First-principles data

According to GGA-PBEsol, P at the bcc W Σ5 (210)[001] symmetric tilt GB (solute coverage of one atom per 0.90 nm²) (remark: only its sign in r2SCAN was checked against measurements; may depend strongly on the coverage) has a free-surface minus interface segregation energy per solute atom (Rice-Wang, negative = embrittling), with the most stable site on either fracture surface of -1.46 eV.
According to GGA-PBEsol, Ar at the coincidence interface of Cu(111) with β-Si3N4(0001) (one solute atom per 0.50 nm², matched at 9:1 surface cells, rotated by 0°, Si3N4 strained by -0.3% and -0.3%) (remark: the same calculation in r2SCAN missed its lab check; an idealized interface, with no sites tried inside the Si3N4; the conductor would break within itself first; the fracture surfaces are metastable; includes a transfer of charge that parted faces wouldn't have) has a solute-induced change in the work of separation per solute atom in the Rice-Wang model, solute on the Si3N4 side after fracture (negative = embrittling) of -3.72 eV.
According to GGA-PBEsol, Al at the coherent Rh(111)/Ru(0001) interface (area per solute 0.75 nm², surface cell ratio 1:1, relative rotation 0°, residual Ru strain -0.6% / -0.6%) (remark: the same calculation in r2SCAN missed its lab check; an idealized interface, with no sites tried inside the Ru; the conductor would break within itself first) has a Rice-Wang change in work of separation per solute atom, solute on the Ru fracture surface (negative if embrittling) of 1.20 eV.
At the r²SCAN level, Ru substituting for Sc at the coincidence interface of Al3Sc(111) with Ti-terminated TiN(111) (Γ = 1/0.87 atoms/nm², 1:4 interface supercell, twisted by 0°, TiN lattice strained -3.4% and -3.4%) (remark: this method missed its lab check; an idealized interface, with no sites tried inside the TiN; the conductor would break within itself first) shows a solute-induced change in the work of separation per solute atom in the Rice-Wang model, solute on the Al3Sc side after fracture (negative = embrittling) of 0.09 eV and a ΔW_sep/A, solute on the Al3Sc fracture surface of 0.02 J/m^2.